Simulation summary

At the HSE level, BaCuFeF$_7$ in C2, monoclinic shows a computed E$_{gap}$ of 4.25 eV.